Q: What does DD-r²SCAN give for Zr substituting for Hf next to a H interstitial in baddeleyite-type hafnia (net spin 1 μB at charge 0 and 0 μB at charge -1, in a metastable form at charge -1) (remark: one charge is never the lowest (negative U); a lower electronic state was found; the host also self-traps holes; such values missed their lab check)?
A: The emission bandwidth at 0 K for hole capture by a center of charge -1 is 0.49 eV.

Task: estimate the PBEsol on HSE06 geometries result for an oxygen–zirconium divacancy in monoclinic zirconium dioxide (#14) (charge -1, spin 1/2, on the O site with 3 Zr at a mean 2.09 Å, about C1 symmetry, nucleus: Zr with 7 O at 2.02 to 2.29 Å, 2.15 Å from the atom with the most spin) (remark: this charge is never the stable one; the isotropic part is numerically unsure by about 3 MHz; the isotropic part lacks core polarization).
Answer: isotropic hyperfine parameter a for zirconium-91 11.4 MHz